[LAK on r2SCAN geometries] amorphous In-Ga-Zn-O (In:Ga:Zn = 3:1:1), Zn atom (neighbours O at 1.91, 1.93 and 1.94 Å; nearest metal Zn at 3.14 Å; 2.66 Å from the defect) at an O vacancy (charge +2; the missing O was bonded to 3 In and 1 Zn; nearest metals In at 2.2 Å, In at 2.4 Å, Zn at 2.7 Å, In at 2.7 Å and Zn at 2.9 Å) (remark: such values missed their lab check; a learned potential made the glass): quadrupole coupling C_Q of ⁶⁷Zn = 49.7 MHz, field-gradient asymmetry η = 0.21
[DFT-HSE06] N vacancy near the interface of Si3N4 on the polar faces of GaN, depth 1.2 Å in a-Si3N4 from interface 1 with the Ga face (0001) of GaN, site with 1 Ga and 2 Si neighbours (remark: one site in one model; this method missed its lab check): transition level above valence band of GaN (+1/0) = 2.71 eV, transition level below conduction band of GaN (+1/0) = 0.50 eV
[rev-vdW-DF2] NH3* dissociation to NH2* and H* on the Ir(211) surface with 1.6 preadsorbed EtCp ligands per nm², in-plane cell area 1.82 nm² (remark: not checked against measurements): reaction energy (each species adsorbed separately) = -0.75 eV
[r2SCAN+rVV10] Cl-terminated m-HfO2(-111) (9.2 Cl nm⁻²), ligand transfer Cl* + Ga(CH3)3 → CH3* + GaCl(CH3)2, which hands CH3 to a top Hf atom (originally bonded to 4 O and 3 Cl), surface area of 1.31 nm² per cell (remark: includes the strain of a crowded layer; the saddle may be that of another motion): zero-point correction to the activation barrier (from the adsorbed state) = 0.07 eV, zero-point correction to the transition-state energy (relative to the separated reactants) = 0.11 eV